DFT results

amorphous Ga2O3 (a-Ga2O3), Ga atom (bonded to 4 O; 3.99 Å from the defect) at an O vacancy holding one H (charge +1; as H on metal; the missing O was bonded to 3 Ga; nearest metals Ga at 1.9 Å, Ga at 2.2 Å, Ga at 2.2 Å, Ga at 3.2 Å and Ga at 3.4 Å)
functional: r²SCAN
remark: such values missed their lab check; a learned potential made the glass
C_Q(⁷¹Ga): 13.1 MHz
EFG asymmetry parameter η: 0.85

amorphous 2:3:1 indium-gallium-zinc oxide, Ga atom (bonded to 4 O at 1.82 to 1.89 Å) (the higher in coupling of 2 such), pristine structure from quench run 7
functional: r2SCAN with semicore states
remark: such values missed their lab check; a learned potential made the glass
C_Q(⁷¹Ga): 18.6 MHz

a-InGaO (In:Ga = 1:5), Ga atom (bonded to 5 O at 1.87 to 1.99 Å), pristine structure from quench run 4
functional: r2SCAN with semicore states
remark: such values missed their lab check; a learned potential made the glass
C_Q(⁷¹Ga): 10.1 MHz

a-InGaO (In:Ga = 1:1), Ga atom (bonded to 5 O; to 4 O without the defect; 2.42 Å from the defect) at interstitial H (charge -1; as a hydroxyl; nearest metals Ga at 2.4 Å, In at 2.5 Å, In at 2.6 Å, Ga at 3.1 Å and In at 3.2 Å)
functional: r²SCAN
remark: such values missed their lab check; a learned potential made the glass; metals trap two of the electrons, and in HSE06 such forms are almost never as stable as charge +1; includes a lasting rearrangement of the glass
C_Q(⁷¹Ga): -13.8 MHz
EFG asymmetry parameter η: 0.32

a-GaZnO (Ga:Zn = 2:1), Ga atom (bonded to 4 O at 1.82 to 1.88 Å) (the 4th highest in coupling of 4 such), pristine structure from quench run 3
functional: LAK on r2SCAN geometries
remark: such values missed their lab check; a learned potential made the glass
C_Q(⁷¹Ga): -14.5 MHz

a-GaZnO (Ga:Zn = 5:1), Ga atom (with a share of the trapped electrons; neighbours O at 1.84, 1.90 and 1.91 Å; nearest metal Ga at 2.44 Å; 4.29 Å from the defect) at interstitial H (charge -1; as a hydroxyl; nearest metals Ga at 2.2 Å, Zn at 2.5 Å, Ga at 2.5 Å, Ga at 2.7 Å and Ga at 3.1 Å)
functional: LAK on r2SCAN geometries
remark: such values missed their lab check; a learned potential made the glass; metals trap two of the electrons; includes a lasting rearrangement of the glass
C_Q(⁷¹Ga): -27.5 MHz
EFG asymmetry parameter η: 0.04

amorphous 4:1:1 indium-gallium-zinc oxide, Ga atom (neighbours O at 1.87, 1.90, 1.92 and 2.01 Å; H at 1.78 Å; nearest metal Ga at 3.13 Å; 1.78 Å from the defect) at an O vacancy with one H 4.2 Å away (charge -1; as H on metal; the missing O was bonded to 1 In and 2 Ga; the metals nearest to the vacant site are Zn at 1.7 Å, In at 1.8 Å, In at 2.3 Å, In at 2.4 Å and Ga at 3.5 Å)
functional: LAK on r2SCAN geometries
remark: such values missed their lab check; a learned potential made the glass; metals trap two of the electrons, and in HSE06 such forms are almost never as stable as charge +1
C_Q(⁷¹Ga): 9.2 MHz
EFG asymmetry parameter η: 0.52

amorphous 3:2:1 indium-gallium-zinc oxide, Ga atom (bonded to 4 O; 3.41 Å from the defect) at an O vacancy (charge 0; the missing O was bonded to 1 In, 1 Ga and 1 Zn; nearest metals Zn at 1.5 Å, Ga at 1.7 Å, In at 2.5 Å, In at 3.1 Å and Ga at 3.4 Å)
functional: LAK on r2SCAN geometries
remark: such values missed their lab check; a learned potential made the glass
C_Q(⁷¹Ga): -20.6 MHz

amorphous In-Ga-Zn oxide (In:Ga:Zn = 10:1:1), Ga atom (bonded to 4 O; 3.36 Å from the defect) at interstitial H (charge +1; as a hydroxyl; nearest metals In at 2.8 Å, Zn at 2.8 Å, In at 2.9 Å, Ga at 3.4 Å and In at 3.7 Å)
functional: LAK on r2SCAN geometries
remark: such values missed their lab check; a learned potential made the glass; includes a lasting rearrangement of the glass
C_Q(⁷¹Ga): 26.1 MHz

a-InGaO (In:Ga = 1:2), Ga atom (bonded to 4 O; 3.57 Å from the defect) at an O vacancy holding one H (charge -1; as H on metal; the missing O was bonded to 2 In and 2 Ga; nearest metals In at 1.8 Å, Ga at 2.0 Å, In at 2.1 Å, Ga at 2.5 Å and Ga at 3.7 Å)
functional: HSE06 on r2SCAN geometries
remark: such values missed their lab check; a learned potential made the glass; metals trap two of the electrons, and in HSE06 such forms are almost never as stable as charge +1
C_Q(⁷¹Ga): -16.2 MHz

amorphous 5:1:3 indium-gallium-zinc oxide, Ga atom (bonded to 5 O; 3.73 Å from the defect) at interstitial H (charge +1; as a hydroxyl; nearest metals In at 2.6 Å, In at 2.6 Å, In at 2.7 Å, In at 2.7 Å and In at 2.8 Å)
functional: LAK on r2SCAN geometries
remark: such values missed their lab check; a learned potential made the glass; the sign means little, as η is near 1
C_Q(⁷¹Ga): 10.2 MHz

a-GaZnO (Ga:Zn = 1:2), Ga atom (bonded to 4 O at 1.80 to 1.91 Å), pristine structure from quench run 7
functional: LAK on r2SCAN geometries
remark: such values missed their lab check; a learned potential made the glass
C_Q(⁷¹Ga): 17.8 MHz

amorphous 1:3:2 indium-gallium-zinc oxide, Ga atom (bonded to 4 O; 2.60 Å from the defect) at interstitial H (charge -1; as H on metal; nearest metals Zn at 1.7 Å, Zn at 1.7 Å, Ga at 2.6 Å, Ga at 3.0 Å and Zn at 3.6 Å)
functional: r²SCAN
remark: such values missed their lab check; a learned potential made the glass; usually not the lowest form at this charge
C_Q(⁷¹Ga): 6.8 MHz
EFG asymmetry parameter η: 0.76

amorphous 3:1:1 indium-gallium-zinc oxide, Ga atom (bonded to 4 O; 2.38 Å from the defect) at interstitial H (charge -1; as a hydroxyl; nearest metals Ga at 2.4 Å, Ga at 2.4 Å, In at 3.0 Å, In at 3.0 Å and Zn at 3.3 Å)
functional: LAK on r2SCAN geometries
remark: such values missed their lab check; a learned potential made the glass; metals trap two of the electrons, and in HSE06 such forms are almost never as stable as charge +1; includes a lasting rearrangement of the glass
C_Q(⁷¹Ga): -20.8 MHz

amorphous 1:3:6 indium-gallium-zinc oxide, Ga atom (bonded to 4 O; 3.51 Å from the defect) at an O vacancy (charge +2; the missing O was bonded to 1 Ga and 3 Zn; nearest metals Zn at 2.0 Å, Zn at 2.5 Å, Zn at 2.8 Å, Zn at 2.8 Å and Ga at 3.0 Å)
functional: r²SCAN
remark: such values missed their lab check; a learned potential made the glass; includes a lasting rearrangement of the glass; the sign means little, as η is near 1
C_Q(⁷¹Ga): -17.8 MHz
EFG asymmetry parameter η: 0.99

amorphous 3:1:2 indium-gallium-zinc oxide, Ga atom (bonded to 5 O; 2.44 Å from the defect) at interstitial H (charge -1; as a hydroxyl; nearest metals Ga at 2.4 Å, Ga at 2.5 Å, In at 2.6 Å, In at 2.7 Å and Zn at 3.2 Å)
functional: HSE06 on r2SCAN geometries
remark: such values missed their lab check; a learned potential made the glass; it may ionize in a larger cell; metals trap two of the electrons, and in HSE06 such forms are almost never as stable as charge +1
C_Q(⁷¹Ga): 9.0 MHz

amorphous 1:4:1 indium-gallium-zinc oxide, Ga atom (bonded to 4 O; 3.96 Å from the defect) at an O vacancy (charge 0; the missing O was bonded to 2 Ga and 1 Zn; nearest metals Ga at 1.5 Å, Ga at 1.6 Å, Zn at 2.7 Å, Ga at 3.0 Å and Ga at 3.5 Å)
functional: LAK on r2SCAN geometries
remark: such values missed their lab check; a learned potential made the glass
C_Q(⁷¹Ga): 15.7 MHz

a-GaZnO (Ga:Zn = 1:1), Ga atom (bonded to 4 O; 3.20 Å from the defect) at interstitial H (charge +1; as a hydroxyl; nearest metals Ga at 2.4 Å, Zn at 2.6 Å, Ga at 3.2 Å, Zn at 3.4 Å and Zn at 3.6 Å)
functional: LAK on r2SCAN geometries
remark: such values missed their lab check; a learned potential made the glass; includes a lasting rearrangement of the glass; the sign means little, as η is near 1
C_Q(⁷¹Ga): -9.2 MHz

amorphous 2:1:3 indium-gallium-zinc oxide, Ga atom (bonded to 4 O; 3.93 Å from the defect) at an O vacancy (charge 0; the missing O was bonded to 2 In, 1 Ga and 1 Zn; nearest metals In at 1.7 Å, Zn at 1.9 Å, Ga at 2.1 Å, In at 2.7 Å and Zn at 3.7 Å)
functional: HSE06 on r2SCAN geometries
remark: such values missed their lab check; a learned potential made the glass; the sign means little, as η is near 1
C_Q(⁷¹Ga): -13.9 MHz

amorphous 1:2:1 indium-gallium-zinc oxide, Ga atom (bonded to 5 O and 1 H; to 5 O without the defect; 2.11 Å from the defect) at an O vacancy with one H 3.9 Å away (charge -1; as H on metal; the missing O was bonded to 1 In and 2 Ga; the metals nearest to the vacant site are In at 1.4 Å, Ga at 1.7 Å, Zn at 2.2 Å, Ga at 2.8 Å and Zn at 3.6 Å)
functional: HSE06 on r2SCAN geometries
remark: such values missed their lab check; a learned potential made the glass; metals trap two of the electrons, and in HSE06 such forms are almost never as stable as charge +1
C_Q(⁷¹Ga): 21.0 MHz

amorphous 2:1:1 indium-gallium-zinc oxide, Ga atom (bonded to 4 O; 2.78 Å from the defect) at interstitial H (charge -1; as a hydroxyl; nearest metals Zn at 2.4 Å, Zn at 2.4 Å, Ga at 2.8 Å, In at 2.9 Å and Ga at 3.0 Å)
functional: HSE06 on r2SCAN geometries
remark: such values missed their lab check; a learned potential made the glass; it may ionize in a larger cell; metals trap two of the electrons, and in HSE06 such forms are almost never as stable as charge +1
C_Q(⁷¹Ga): 24.4 MHz

amorphous InGaZnO4 generated with a cooling rate of 3 K/ps, Ga atom (neighbours O at 1.82, 1.83, 1.88 and 1.96 Å; nearest metal Zn at 2.91 Å; 2.09 Å from the defect) at an O vacancy (charge +2; the missing O was bonded to 2 In and 1 Ga; nearest metals In at 2.0 Å, Ga at 2.1 Å, Ga at 2.5 Å, In at 2.7 Å and Ga at 3.3 Å)
functional: HSE06 on r2SCAN geometries
remark: such values missed their lab check; a learned potential made the glass
C_Q(⁷¹Ga): 33.5 MHz
EFG asymmetry parameter η: 0.74

a-GaZnO (Ga:Zn = 1:5), Ga atom (bonded to 4 O; 2.86 Å from the defect) at an O vacancy holding one H (charge +1; as H on metal; the missing O was bonded to 2 Ga and 1 Zn; nearest metals Ga at 1.7 Å, Zn at 2.0 Å, Ga at 2.9 Å, Zn at 3.1 Å and Ga at 3.4 Å)
functional: LAK on r2SCAN geometries
remark: such values missed their lab check; a learned potential made the glass
C_Q(⁷¹Ga): -18.3 MHz